Computed values

Task: estimate the vdW-DF2 result for a neutral Al vacancy (site 5 of 5) in Ga2Al5P4As3 (space group P1) (28-atom cell) (remark: doubtful: the moment doesn't fit the electron count, so bands are partly filled on this k-mesh).
Answer: computed maximum bandgap in the neighbourhood of the Fermi energy 1.495 eV and computed energy separation between the highest filled and lowest empty states 0.000 eV

Task: estimate the r²SCAN result for BaSr3Pt4Te4 (space group C2/m).
Answer: ΔHf -1.3 eV per atom